First-principles data

- model 2 of an O vacancy with added 2 H near the a-SiO2/a-InGaZnO4 interface, 1.8 Å deep in a-SiO2, measured from interface 2: TASK (remark: one site in one model; the same calculation in HSE06 missed its lab check) trap energy ET − EV for the +2/0 transition, with respect to the a-InGaZnO4 valence band 2.04 eV